{"compound": "a-HfSiO₄–NiSc interface", "method": "DFT (r2SCAN)", "remark": "a learned potential made the glass", "work function of the metal surface exposed by separating the interface [eV]": 2.98, "unrelaxed work of separation [J m-2]": 2.36}
{"compound": "In3Ru on amorphous ZrO2", "method": "DFT (r2SCAN)", "remark": "a learned potential made the glass", "work function of the metal surface exposed by separating the interface [eV]": 4.05, "unrelaxed work of separation [J m-2]": 0.435}
{"compound": "Ni3Zn on amorphous Al2O3", "method": "DFT (r2SCAN)", "remark": "a learned potential made the glass", "work function of the metal surface exposed by separating the interface [eV]": 4.31, "unrelaxed work of separation [J m-2]": 1.35}
{"compound": "Zr3Sc on amorphous Al2O3", "method": "DFT (r2SCAN)", "remark": "a learned potential made the glass", "work function of the metal surface exposed by separating the interface [eV]": 3.14, "unrelaxed work of separation [J m-2]": 4.00}
{"compound": "a-ZrO₂–W₃Pd interface", "method": "DFT (r2SCAN)", "remark": "a learned potential made the glass", "work function of the metal surface exposed by separating the interface [eV]": 4.37, "unrelaxed work of separation [J m-2]": 2.42}
{"compound": "a-Al₂O₃–Co₃Hf interface", "method": "DFT (r2SCAN)", "remark": "a learned potential made the glass", "work function of the metal surface exposed by separating the interface [eV]": 3.83, "unrelaxed work of separation [J m-2]": 2.56}
{"compound": "a-HfO₂–AuNi interface", "method": "DFT (r2SCAN)", "remark": "a learned potential made the glass", "work function of the metal surface exposed by separating the interface [eV]": 4.84, "unrelaxed work of separation [J m-2]": 1.04}
{"compound": "a-HfO₂–Ti interface", "method": "DFT (r2SCAN)", "remark": "a learned potential made the glass", "work function of the metal surface exposed by separating the interface [eV]": 3.60, "unrelaxed work of separation [J m-2]": 4.19}
{"compound": "a-ZrO₂–Sc₃Mn interface", "method": "DFT (r2SCAN)", "remark": "a learned potential made the glass", "work function of the metal surface exposed by separating the interface [eV]": 3.18, "unrelaxed work of separation [J m-2]": 4.36}
{"compound": "a-HfSiO₄–Hf₃Ru interface", "method": "DFT (r2SCAN)", "remark": "a learned potential made the glass", "work function of the metal surface exposed by separating the interface [eV]": 3.36, "unrelaxed work of separation [J m-2]": 2.96}
{"compound": "a-Al₂O₃–Pd₃Pt interface", "method": "DFT (r2SCAN)", "remark": "a learned potential made the glass", "work function of the metal surface exposed by separating the interface [eV]": 4.91, "unrelaxed work of separation [J m-2]": 1.04}
{"compound": "AlSi3 on amorphous HfO2", "method": "DFT (r2SCAN)", "remark": "a learned potential made the glass", "work function of the metal surface exposed by separating the interface [eV]": 4.37, "unrelaxed work of separation [J m-2]": 2.40}